DFT results

compound; case; theory; remark; result
hydroxylated (-111) surface of monoclinic HfO₂ with 2.3 terminal and 2.3 bridging OH groups per nm²; "surface O atom (bonded to 3 Hf, and to Sn of the adsorbate; 1.3 Å below the adsorbate-free surface's top heavy atom) beside the adsorbed product of the step O-Sn(NMe2)3* + H2O → O-Sn(NMe2)2(OH)* + HNMe2 (earlier: Sn(NMe2)4 binds at O-H and loses NMe2 as HNMe2), coverage 0.76 per nm²"; r²SCAN ΔSCF on r²SCAN+rVV10 geometries; "its lab check passed, but had no case like this; the product may have lower forms"; "core-level O 1s binding energy (from the vacuum level of the adsorbate-free surface, calibrated to one measured line) 535.13 eV; core-level O 1s binding-energy shift (relative to the substrate's own line) -0.07 eV; initial-state part of the O 1s shift (relative to the substrate's own line) -0.11 eV; final-state (screening) part of the O 1s shift (relative to the substrate's own line) 0.04 eV"
α-quartz SiO2(0001) with 9.7 geminal silanols per nm²; "surface O atom (bonded to Si, and to In of the adsorbate; accepting an H bond from O; level with the adsorbate-free surface's top heavy atom) beside the adsorbed product of the step O-H* + InMe3 → O-InMe2* + CH4, coverage 0.70 per nm²"; HSE06 ΔSCF on r²SCAN+rVV10 geometries; "its lab check passed, but had no case like this; the product may have lower forms"; "core-level O 1s binding energy (from the vacuum level of the adsorbate-free surface, calibrated to one measured line) 536.25 eV; core-level O 1s binding-energy shift (relative to the substrate's own line) -1.73 eV"